Computed values

Q: What does r2SCAN+rVV10 give for the ligand transfer O* + SF4 → O-SF3* + F*, which hands F to a top Mg atom (originally bonded to 5 O) on adsorbate-free MgO(100) (1.41 nm² cell)?
A: The F-Mg distance at the transition state (a bond that the reaction forms) is 1.83 Å, the S-O distance at the transition state (a bond that the reaction forms) is 1.58 Å, the S-F distance at the transition state (a bond that the reaction breaks) is 2.55 Å and the lower bound on the transition state's imaginary frequency is 135 cm-1.